amorphous Ga-Zn oxide (Ga:Zn = 5:1), O atom (bonded to 3 Ga; 3.59 Å from the defect) at an O vacancy holding one H (charge -1; as H on metal; the missing O was bonded to 3 Ga; nearest metals Ga at 1.5 Å, Ga at 1.5 Å, Ga at 1.8 Å, Ga at 3.3 Å and Ga at 3.5 Å) by DFT-r2SCAN (remark: such values missed their lab check; a learned potential made the glass; metals trap two of the electrons) => oxygen-17 quadrupolar coupling C_Q 4.61 MHz, quadrupole asymmetry parameter η 0.42
amorphous indium gallium zinc oxide with an atomic ratio of In:Ga:Zn = 3:2:1, O atom (neighbours Ga at 1.88 Å (which has 4 O), Zn at 1.97 Å (4 O), In at 2.05 Å (5 O); 2.72 Å from the defect) at an O vacancy (charge 0; the missing O was bonded to 1 In and 2 Ga; nearest metals Ga at 1.5 Å, In at 1.9 Å, Ga at 2.2 Å, Ga at 3.4 Å and Ga at 3.5 Å), broadened by 1 eV, energy scale aligned to the experimental peak of ZnO by r²SCAN with half a core hole (remark: not checked against measurements; a learned potential made the glass) => O K-edge XAS peak cross-section (1st of 3 peaks) 1.26 Mb, O K-edge XANES peak height (absolute cross section, 2nd of 3 peaks) 0.83 Mb, O K-edge NEXAFS cross section at the 3rd of 3 maxima 0.57 Mb
NiSi2 (Fm-3m), Zn migration by the vacancy mechanism, on Si's site, paired with a vacancy of Si, rich limits set by the pure elements or spontaneous vacancies, ignoring other compounds by DFT-r2SCAN (remark: this method missed its lab check; an upper bound; diffusion in real samples may be far faster) => activation energy of diffusion with equilibrium vacancies, Ni-rich 1.56 eV, activation energy of diffusion with equilibrium vacancies, Si-rich 1.73 eV
4H-carborundum (P63mc), Ti–Cl complex (Ti_Si–Cl_C), most stable geometry for each charge state by DFT-HSE06 (remark: not checked against measurements) => ε(+3/+2) − E_VBM at ΔV/V = -1.5% (hydrostatic) 1.660 eV, ε(+3/+2) − E_VBM at ΔV/V = +1.5% (hydrostatic) 1.619 eV, ε(+3/+2) − E_VBM at -2% biaxial (001) strain 1.597 eV, ε(+3/+2) − E_VBM at +2% biaxial (001) strain 1.495 eV, CTL (+3/+2) from the valence band edge at -1% strain, [100] uniaxial loading, most favourable orientation 1.568 eV, CTL (+3/+2) from the valence band edge at +1% strain, [100] uniaxial loading, most favourable orientation 1.583 eV
CH3CH2I* dissociation to C2H5* + I* on Br/Mo(110) with 5.3 Br atoms/nm², in-plane cell area 1.12 nm² by optB88-vdW//rev-vdW-DF2 (remark: the same calculation in rev-vdW-DF2 missed its lab check on clean surfaces' barriers; the layer rearranges into a higher form than its reference, and a lower one may exist; any barrier to entering the layer is left out) => apparent activation energy relative to the gas-phase reactant -0.49 eV
first intermediate in the aqueous cleavage of the Si-F bond of Si(OH)3-F by acid hydrolysis with H3O⁺, 6 further explicit waters, etchant at 1 mol/L, associative path; at this point: adduct by B3LYP-D4/C-PCM => Si–F distance to the leaving group 1.705 Å
Ga-Zn-O in the amorphous phase (Ga:Zn at. ratio 1:1), O atom (bonded to 4 Zn at 1.91 to 2.03 Å), no defects, quench #4 by DFT-r2SCAN (remark: such values missed their lab check; a learned potential made the glass; the sign means little, as η is near 1) => oxygen-17 quadrupolar coupling C_Q -2.44 MHz, quadrupole asymmetry parameter η 0.97
suspended 6-cation-layer-thick TiO2 membrane cut parallel to the (101) plane of anatase (I41/amd), 2×1 cell, bare, 1 Ta on Ti sites and 1 N on O sites per 39 Å² cell, dopants in the second cation layer by LDA on r²SCAN+rVV10 geometries (remark: not checked against measurements) => solution energy (taking up monoclinic TaON and giving off rutile TiO2) 0.498 eV per Ta, doping-induced change in the vacuum level difference (dopant-side surface minus opposite surface) 0.25 eV
SiH3SiH2SiH2 adsorbed on Si-terminated Mo3Si(110) precovered with 8.9 Cl per nm², 1.35 nm² cell by rev-vdW-DF2 (remark: the surface itself rearranges; the layer rearranges into a higher form than its reference, and a lower one may exist; an adsorbed state may be short-lived) => adsorbate net charge from Bader charge analysis 0.11 e, adsorbate-induced work function change -0.41 eV, maximum harmonic vibrational wavenumber of the adsorbate 2194 1/cm
Si0.75Ge0.25(001)/SiO2 heterostructure with the Si0.75Ge0.25 epitaxially strained to Si, O atom (bonded to 2 Si at 1.62 to 1.66 Å with an angle of 129°; 5.2 Å from the defect's centre; 0.8 Å into the amorphous SiO2 from the interface) at interstitial H (charge 0; spin moment 1 μB; 0.9 Å into the amorphous SiO2 from the interface) in a stack by r²SCAN ΔSCF on HSE06 geometries (remark: atoms' shifts narrowly missed their lab check; one small model of the interface; the alloy is an ordered stand-in; the mean of any spin-split line) => O 1s core-level shift (CLS) referenced to the same atom in the defect-free cell -0.06 eV
diamond cubic Si (Fd-3m), S on Si's site next to interstitial N, charge 0, spin 1/2, about Cs symmetry, nucleus: Si with 1 S at 2.34 Å and 3 Si at 2.34 to 2.36 Å, with the most spin, mean of 2 alike by r²SCAN on HSE06 geometries (remark: the cell is far too small for this state; the isotropic part lacks core polarization) => isotropic part of the ²⁹Si hyperfine tensor -47.6 MHz, b(²⁹Si) (A∥ = a + 2b) -8.27 MHz
unpassivated GaAs(110) surface, reaction H2O → OH* + H* (dissociative adsorption), A = 1.35 nm² per surface cell by ωB97M-V//r²SCAN+rVV10 (remark: r2SCAN+rVV10 missed its lab check on barriers) => barrier height referenced to the adsorbed state 1.71 eV, transition state energy with respect to the isolated reactants 0.78 eV, barrier for the reverse reaction 0.81 eV
substitutional defect Zn_S in an unsupported 2H-WS2 sheet one monolayer thick by DFT-HSE06 => stable charge state at midgap Fermi level 0.00 e, most positive stable charge state 1 e, lowest accessible stable charge state q -1 e
substitutional As on the Ga site near the interface of In0.5Ga0.5As grown pseudomorphically on InP(001), in In0.5Ga0.5As, 5.2 Å from interface 1, bonded to 4 As atoms by DFT-HSE06 (remark: one site in one model; shallow levels aren't counted) => stable charge state at the VBM of In0.5Ga0.5As 2 e, lowest-energy charge state with the Fermi level at the In0.5Ga0.5As CBM 0.00 e
Ruddlesden-Popper Sr5Ti4O13 with 1 Zr for Ti in 2 formula units, stress-free, space group C2, the ideal Ruddlesden-Popper cell's axes a ≤ b by PBEsol on r²SCAN+rVV10 geometries (remark: not checked against measurements) => site-averaged aa component of the Sr Born effective charge tensor 2.46 e, average Born effective charge of Sr along the b axis 2.46 e, site-averaged BEC of Sr along c 2.67 e, site-averaged aa component of the Ti Born effective charge tensor 7.03 e, average Born effective charge of Ti along the b axis 7.03 e, site-averaged BEC of Ti along c 6.27 e
GaMe3 adsorbed on bare zinc-blende ZnS(110), undissociated, 0.82 molecules/nm² by r²SCAN+rVV10 => shortest Ga-S bond length between adsorbate and surface 2.61 Å, largest Ga-C bond length change upon adsorption 0.036 Å
δ-phase ZnCl2(100), reaction Zn(Me2amd)2* → Zn vacancy + Zn(Me2amd)2(g) (Me2amd = N,N'-dimethylacetamidinate) at a top Zn atom (originally bonded to 4 Cl), surface area of 1.82 nm² per cell by r²SCAN+rVV10 (remark: not checked against measurements; a state may be metastable) => etch product desorption energy 2.71 eV
gaseous SiBrI3, name: bromotriiodosilane by binary-encounter-Bethe (BEB) theory on G0W0 levels//ωB97X-D3(BJ) (remark: not checked against measurements) => total ionization cross section at an incident electron energy of 10 eV 0.0860 Å², total ionization cross section at an incident electron energy of 12 eV 2.26 Å², total ionization cross section at an incident electron energy of 15 eV 6.76 Å², total ionization cross section at an incident electron energy of 20 eV 12.9 Å², total ionization cross section at an incident electron energy of 30 eV 19.9 Å², total ionization cross section at an incident electron energy of 50 eV 23.6 Å²
tetragonal SrTiO3 (I4/mcm), Pd on Ti's site, charge -1, spin 1/2, about C1 symmetry, nucleus: O with 1 Ti at 1.89 Å, 1 Pd at 2.00 Å and 4 Sr at 2.63 to 2.89 Å, 2.0 Å from the atom with the most spin by DFT-HSE06 (remark: some of the distortion may be the host's own) => Np↑ − Np↓ in the atom's PAW sphere 0.010 electrons
(100) surface of Si0.5Ge0.5 whose dimers each carry OH on silicon and H on germanium, on alternate sides of the row, etch step (*Ge)2(*GeH)Si(OH) + HCl(g) → (*Ge)(*GeH)SiCl(OH) + *GeH (HCl breaking the Si-Ge back bond), Si site, starting coordination 1 O (1.66 Å) + 3 Ge (2.38, 2.39, 2.46 Å), rupture of the 2.39 Å bond, lateral cell area 1.22 nm² by rev-vdW-DF2//r²SCAN+rVV10 (remark: not checked against measurements; one random arrangement of the alloy) => energy change on adsorption of the intact reactant (negative if bound) -0.49 eV, energy change on forming the product from the separated reactants -0.43 eV
MgZnO2 (Pmc21), Ru at the Mg position (Ru_Mg), alloy with ordered site occupancies by G0W0@r²SCAN + r²SCAN relaxation energies (remark: less sure for a partly filled d or f shell; an unsure finite-size correction; the host's gap may be too narrow; not converged with the cell's size; not checked against measurements) => (2+/3+) triple donor level above the valence band 0.72 eV
Ga-Zn-O in the amorphous phase (Ga:Zn at. ratio 2:1), Ga atom (neighbours O at 1.79, 1.84, 1.86 and 1.92 Å; nearest metal Ga at 2.86 Å; 3.55 Å from the defect) at an O vacancy (charge +2; the missing O was bonded to 3 Ga; nearest metals Ga at 2.0 Å, Ga at 2.5 Å, Ga at 3.1 Å, Ga at 3.5 Å and Ga at 3.5 Å) by LAK ΔSCF on r²SCAN geometries (remark: not checked against measurements; a learned potential made the glass; without the cell's charged background, about 0.2 eV higher per unit of positive charge) => Ga 2p BE shift vs. mean Ga BE of the defect-free film 0.10 eV
the reaction Co(acac)3* → Co(CH3C(O)CHC(CH2)O)(acac)2* + H* on Co/Si-terminated CoSi(100) precovered with 2.6 CH3 per nm², 1.56 nm² cell, acac: acetylacetonate by RPBE//rev-vdW-DF2 (remark: the reactant is unbound in this method, so this means little) => forward barrier Ea,fwd, referenced to the adsorbed reactant 1.00 eV
gaseous Sb(NHMe)3, name: tris(methylamido)antimony by binary-encounter-Bethe (BEB) theory on G0W0 levels//ωB97X-D3(BJ) (remark: not checked against measurements) => total ionization cross section at an incident electron energy of 10 eV 0.649 Å², total ionization cross section at an incident electron energy of 12 eV 1.89 Å², total ionization cross section at an incident electron energy of 15 eV 4.26 Å², total ionization cross section at an incident electron energy of 20 eV 9.21 Å², total ionization cross section at an incident electron energy of 30 eV 16.1 Å², total ionization cross section at an incident electron energy of 50 eV 21.5 Å²
the reaction NH3* → NH2* + H* on Sc/Si-terminated ScSi(010) (axes c < a < b) by harmonic transition-state theory on optB88-vdW//rev-vdW-DF2 (remark: the same calculation in rev-vdW-DF2 missed its lab check on barriers) => 200 °C forward rate constant, log10(k/s⁻¹) 2.9, 300 °C forward rate constant, log10(k/s⁻¹) 4.6, 400 °C forward rate constant, log10(k/s⁻¹) 5.7, log10 of the reverse rate coefficient in s⁻¹ per surface site at 300 °C, for unit coverages of the reacting species -2.7, log10 of the reactive uptake coefficient per gas-surface collision at T = 300 °C -1.5
yttrium and molybdenum co-doped HfO2, monoclinic P21/c polymorph, 6.25% and 3.12% of cation sites respectively, no applied stress, one SQS realization with cell contents Hf29Y2MoO64 by r²SCAN+rVV10 => effective coordination number (ECN) of O 3.4, mean bond distance of O to its bonded neighbours 2.124 Å
Si on Ti's site in a stack of amorphous HfO2 and amorphous SiO2 between TiN(001) electrodes with 1.7 more O per nm², in the electrode's outer plane at interface 1 (with the amorphous HfO2), at a site bonded to 5 N + 1 O, 8.6×10¹³ per cm² by LAK (remark: one site in one model; not checked against measurements) => energy of formation with respect to silicon and hexagonal close-packed titanium, evaluated at the electrode Fermi level 3.76 eV
rutile (titanium(IV) oxide), Os at the Ti position (Os_Ti), charge +3, spin 1/2, about D2h symmetry, nucleus: O with 3 Ti at 1.93 to 2.00 Å, 3.5 Å from the atom with the most spin, mean of 4 alike by r²SCAN on HSE06 geometries (remark: in a test radical the isotropic part was over 25% off the all-electron value) => isotropic ¹⁷O hyperfine constant A_iso -0.18 MHz, axial component of the ¹⁷O hyperfine tensor, (A∥ − A_iso)/2 -0.75 MHz
bare Rh(111), band of the bend of CH bonded to two C and Rh (mixed with the C-C stretch of CH bonded to two C and Rh; the 4th highest in wavenumber of 6 such; 2 modes per cell) at the reacting site before the step C5H5* + H* → CpH (earlier: CpH dissociates at a bond to H), 1.0 nm² cell by r²SCAN+rVV10 (remark: such values missed their lab check in r2SCAN+rVV10) => harmonic frequency ω of the band's lowest-frequency mode 938 1/cm, max. harmonic freq. in the band 962 1/cm
aqueous conversion of [Cd(C6H5O2)(H2O)4]⁺ (distorted octahedral, singlet, ligand bound by 1 phenolic O and 1 phenolic OH, protonated at coordinated phenolic O) to [Cd(C6H5O2)(H2O)3]⁺ (trigonal bipyramidal, singlet, ligand bound by 1 phenolic O and 1 phenolic OH, protonated at coordinated phenolic O), balanced by liquid water; ligand, in any protonation state: catecholate by PBE0-D3(BJ)/SMD//B3LYP-D4 with no outer waters (remark: not checked against measurements) => standard Gibbs free energy change at 25 °C 6.2 kJ/mol
HF2⁻-mediated Si–O bond breaking with NH4⁺ participation in the SiO2 model compound Si(OSiH3)(OH)2-OH in water, 3 additional explicit water molecules, 1 M preassociated etchant, associative pathway by PBE0-D3(BJ)/SMD//B3LYP-D4 (remark: this method missed its lab check; the change with temperature is unreliable) => per-bond log10 TST rate (rate in s⁻¹) for 1 M preassociated etchant at T = 80 °C 4.6
gas-phase ligand exchange SiHCl3 + Si(CH3)3(N(CH3)2) → SiHCl2N(CH3)2 + SiCl(CH3)3 by transition-state theory with Eckart tunneling on ωB97M-V//ωB97X-D3(BJ) (remark: not checked against measurements; part of the path wasn't followed, so the barrier may be higher) => log10 of the bimolecular rate constant in cm³/(molecule·s) at 100 °C (high-pressure limit) -29.6, log10 of the bimolecular rate constant in cm³/(molecule·s) at 200 °C (high-pressure limit) -27.0, log10 of the bimolecular rate constant in cm³/(molecule·s) at 300 °C (high-pressure limit) -25.2, log10 of the bimolecular rate constant in cm³/(molecule·s) at 400 °C (high-pressure limit) -23.9